Calculated properties

Within PBEsol, Ga2AlN3 (space group P63mc) (+3.38% shear strain between [0001] and [11-20]) is found to have a me* of 0.21 mₑ.

rhombohedral NaLiSbNbS₆ (space group R3, no. 146) was studied in PBEsol, where its me* equals 0.32 mₑ.

Within r²SCAN, rhombohedral GaInAl₂O₆ (space group R3, no. 146) is found to have a me* of 0.31 mₑ.

monoclinic YLa₃O₆ (space group Cm, no. 8) ((001) biaxial strain, ε = +1%) was studied in PBEsol, where its me* equals 1.21 mₑ.

monoclinic ordered W₀.₅Mo₀.₅Se₂ (space group C2/m, no. 12) (-4.5% [010] uniaxial strain, lateral dimensions fixed) was studied in PBE+D3(BJ) (remark: doubtful), where its me* equals 0.43 mₑ.

Within rVV10, tetragonal Sn₃ZnO₄ (space group P4mm, no. 99) (external pressure of 1.5 GPa) is found to have a me* of 0.57 mₑ.

Within LDA, rhombohedral Bi₂MnS₄ (space group R3̄m, no. 166) (remark: doubtful) is found to have a me* of 1.35 mₑ.

Within PBEsol, Na2SnCl6 (space group Fm-3m) is found to have a me* of 0.41 mₑ.

orthorhombic Ge₃Pb₅O₈ (space group Imm2, no. 44) was studied in PBE, where its me* equals 0.35 mₑ.

Within LDA, rhombohedral SnZrPb₂O₆ (space group R3m, no. 160) (external pressure of 2.5 GPa) is found to have a me* of 0.33 mₑ.

Within vdW-DF-C09, tetragonal ordered Ge₀.₂Si₀.₈C (space group I4̄m2, no. 119) (remark: doubtful) is found to have a me* of 0.30 mₑ.

orthorhombic AlB₃N₂As₂ (space group Pmm2, no. 25) was studied in rev-vdW-DF2, where its me* equals 0.48 mₑ.